alpha-quartz silica (space group No. 154), arsenic–arsenic complex (AsSi–AsSi), charge +1, spin 1/2, about C1 symmetry, nucleus: O with 1 Si at 1.64 Å and 1 As at 1.72 Å, 1.72 Å from the atom with the most spin by DD-PBE0 on HSE06 geometries (remark: this charge is never the stable one) → isotropic ¹⁷O HFCC -78.2 MHz, ¹⁷O anisotropic hfi parameter (A∥ − a)/2 -8.17 MHz, e²qQ/h for ¹⁷O -8.42 MHz, atomic spin population (Voronoi partitioning) 0.046 electrons
monoclinic hafnium oxide (space group No. 14), fluorine–aluminum complex (F_i–Al_Hf), charge -1, spin 1/2, about C1 symmetry, nucleus: O with 3 Hf at 2.06 to 2.13 Å, 2.49 Å from the atom with the most spin by r²SCAN on HSE06 geometries (remark: this charge is never the stable one; in a test radical the isotropic part was over 25% off the all-electron value) → isotropic ¹⁷O HFCC -8.55 MHz, ¹⁷O anisotropic hfi parameter (A∥ − a)/2 -7.39 MHz